Calculated properties

Q: What does rMS-RPBEl give for InNbO$_4$ in No. 30 (+2.4% biaxial strain parallel to (001))?
A: The theoretical VBM–CBM gap is 3.25 eV.

Q: What does QSGW give for K$_2$BaMgP$_2$ in No. 115?
A: The theoretical VBM–CBM gap is 1.50 eV.